Computed values

bct Sn(110) slab [No. 139], 10.0 Å thin film / PET-MAD-S 1.6 (machine-learned potential) / surface energy: 0.3 J/m2; vs experiment: Sn (phase not stated): mean surface energy = 0.685 J/m² (at high temperature, zero creep)
rutile IrO₂(100) slab, 11.4 Å thin film / MACE-MPA-0 (machine-learned potential) / surface energy: 1.8 J/m2